With PBE, we obtain for the (0001) surface of WPb2 (P6222) (10.1 Å film) a mean distance to the nearest neighbour of 2.892 Å, a distance between the film's outermost nuclei of 8.245 Å and a shortest distance between two atoms of 2.721 Å. Calculations on the (110) surface of Sr (Im-3m) (13.2 Å film) with PBEsol yield a mean distance to the nearest neighbour of 3.969 Å, a distance between the film's outermost nuclei of 9.703 Å and a shortest distance between two atoms of 3.969 Å. With r²SCAN, we obtain for the MoAl5(10-10) surface (P6322) (thickness t = 4.2 Å) a mean distance to the nearest neighbour of 2.623 Å, a distance between the film's outermost nuclei of 2.942 Å and a shortest distance between two atoms of 2.592 Å. With PBE, we obtain for the ordered Sc0.5Al0.5N(11-20) surface (P3m1) (thickness t = 5.0 Å) a mean distance to the nearest neighbour of 1.900 Å, a distance between the film's outermost nuclei of 3.484 Å and a shortest distance between two atoms of 1.820 Å. Calculations on the Ti2ZrCN2(11-20) surface (P3m1) (thickness t = 4.6 Å) with PBEsol yield a mean distance to the nearest neighbour of 2.070 Å, a distance between the film's outermost nuclei of 3.239 Å and a shortest distance between two atoms of 1.988 Å. With PBEsol, we obtain for the omega-titanium(0001) surface (thickness t = 3.7 Å) a mean distance to the nearest neighbour of 2.575 Å, a distance between the film's outermost nuclei of 2.543 Å and a shortest distance between two atoms of 2.543 Å. With PBEsol, we obtain for the (100) surface of PbFBr (P4/nmm) (4.1 Å film) a mean distance to the nearest neighbour of 2.505 Å, a distance between the film's outermost nuclei of 2.849 Å and a shortest distance between two atoms of 2.286 Å. Calculations on a (311)-oriented surface of thorium hexaboride (ThB6) (Pm-3m) (thickness t = 6.2 Å) with r²SCAN yield a mean distance to the nearest neighbour of 1.812 Å, a distance between the film's outermost nuclei of 5.895 Å and a shortest distance between two atoms of 1.616 Å. With PBEsol, we obtain for the (10-11) surface of TiO (P-62m) (7.1 Å film) a mean distance to the nearest neighbour of 1.956 Å, a distance between the film's outermost nuclei of 6.402 Å and a shortest distance between two atoms of 1.895 Å. With PBEsol, we obtain for the TaWO4(100) surface (Cmmm) (thickness t = 3.5 Å) a mean distance to the nearest neighbour of 1.954 Å, a distance between the film's outermost nuclei of 2.678 Å and a shortest distance between two atoms of 1.923 Å. With PBEsol, we obtain for the ordered Mg0.5Zn0.5Te(11-20) surface (R3m) (thickness t = 11.0 Å) a mean distance to the nearest neighbour of 2.645 Å, a distance between the film's outermost nuclei of 9.466 Å and a shortest distance between two atoms of 2.577 Å. Calculations on the monoclinic zirconia(001) surface (thickness t = 7.8 Å) with PBEsol yield a mean distance to the nearest neighbour of 1.994 Å, a distance between the film's outermost nuclei of 7.194 Å and a shortest distance between two atoms of 1.968 Å. With PBEsol, we obtain for the PdPtTe2(11-20) surface (R3m) (thickness t = 4.0 Å) a mean distance to the nearest neighbour of 2.548 Å, a distance between the film's outermost nuclei of 3.806 Å and a shortest distance between two atoms of 2.522 Å. Calculations on the cubic gallium phosphide(110) surface (thickness t = 3.9 Å) with PBE yield a mean distance to the nearest neighbour of 2.308 Å, a distance between the film's outermost nuclei of 2.350 Å and a shortest distance between two atoms of 2.308 Å. With PBE, we obtain for the Be3ZnO4(010) surface (Amm2) (thickness t = 10.2 Å) a mean distance to the nearest neighbour of 1.628 Å, a distance between the film's outermost nuclei of 9.066 Å and a shortest distance between two atoms of 1.508 Å. Calculations on the (100) surface of FeCoNi (Imm2) (3.6 Å film) with LDA yield a mean distance to the nearest neighbour of 2.289 Å, a distance between the film's outermost nuclei of 2.277 Å and a shortest distance between two atoms of 2.186 Å. With r²SCAN, we obtain for the FeB-type hafnium monosilicide(100) surface (thickness t = 3.4 Å) a mean distance to the nearest neighbour of 2.525 Å, a distance between the film's outermost nuclei of 1.923 Å and a shortest distance between two atoms of 2.453 Å. Calculations on a sheet of PbSnSe3 (R3m) (2 layers) with rev-vdW-DF2 yield a mean distance to the nearest neighbour of 2.801 Å, a height between the outermost atoms of 17.02 Å and a mean spacing of the layers of 9.793 Å. Calculations on the Heusler VMn2Al(110) surface (thickness t = 4.1 Å) with PBE (remark: doubtful) yield a mean distance to the nearest neighbour of 2.404 Å, a distance between the film's outermost nuclei of 2.746 Å and a shortest distance between two atoms of 2.360 Å. Calculations on a sheet of TiSnSe4 (P2/m) (2 layers) with PBE+D3(BJ) yield a mean distance to the nearest neighbour of 2.592 Å, a height between the outermost atoms of 9.192 Å and a mean spacing of the layers of 6.005 Å. With PBE+D3(BJ), we obtain for a freestanding sheet of W2MoS5Te (Cm) (2-layer slab) a mean distance to the nearest neighbour of 2.435 Å, a height between the outermost atoms of 9.893 Å and a mean spacing of the layers of 6.318 Å. Calculations on a freestanding sheet of SbScSeTe2 (R3m) (1L) with PBE+D3(BJ) yield a mean distance to the nearest neighbour of 2.883 Å, a height between the outermost atoms of 6.892 Å and a lattice constant a of 4.071 Å. Calculations on the wurtzite indium arsenide(10-10) surface (P63mc) (thickness t = 14.9 Å) with PBEsol yield a mean distance to the nearest neighbour of 2.609 Å, a distance between the film's outermost nuclei of 12.99 Å and a shortest distance between two atoms of 2.548 Å. Calculations on a (0001)-oriented surface of silver (Ag) (R-3m) (thickness t = 7.3 Å) with PBE yield a mean distance to the nearest neighbour of 2.913 Å, a distance between the film's outermost nuclei of 4.788 Å and a shortest distance between two atoms of 2.913 Å. With PBEsol, we obtain for the AlB2-type scandium diboride(11-20) surface (P6/mmm) (thickness t = 6.3 Å) a mean distance to the nearest neighbour of 1.942 Å, a distance between the film's outermost nuclei of 4.906 Å and a shortest distance between two atoms of 1.630 Å. Calculations on the BaAg2S2(11-20) surface (P-3m1) (thickness t = 8.8 Å) with PBE yield a mean distance to the nearest neighbour of 2.665 Å, a distance between the film's outermost nuclei of 6.654 Å and a shortest distance between two atoms of 2.506 Å. Calculations on the hcp nickel(0001) surface (thickness t = 6.1 Å) with PBE yield a mean distance to the nearest neighbour of 2.473 Å, a distance between the film's outermost nuclei of 4.031 Å and a shortest distance between two atoms of 2.473 Å. With PBEsol, we obtain for the ordered Hf0.5Zr0.5O2(010) surface (P21/c) (thickness t = 4.8 Å) a mean distance to the nearest neighbour of 1.959 Å, a distance between the film's outermost nuclei of 4.291 Å and a shortest distance between two atoms of 1.939 Å. Calculations on the InGa2As3(110) surface (Cmc21) (thickness t = 12.0 Å) with PBEsol yield a mean distance to the nearest neighbour of 2.460 Å, a distance between the film's outermost nuclei of 11.39 Å and a shortest distance between two atoms of 2.386 Å. Calculations on the (110) surface of Ru (Fm-3m) (5.4 Å film) with PBE yield a mean distance to the nearest neighbour of 2.580 Å, a distance between the film's outermost nuclei of 3.704 Å and a shortest distance between two atoms of 2.580 Å. Calculations on the TaW(010) surface (Cmmm) (thickness t = 13.8 Å) with PBE yield a mean distance to the nearest neighbour of 2.765 Å, a distance between the film's outermost nuclei of 11.55 Å and a shortest distance between two atoms of 2.701 Å. With rev-vdW-DF2, we obtain for a sheet of W3S4Se2 (Cm) (2 layers) a mean distance to the nearest neighbour of 2.443 Å, a height between the outermost atoms of 9.688 Å and a mean spacing of the layers of 6.365 Å.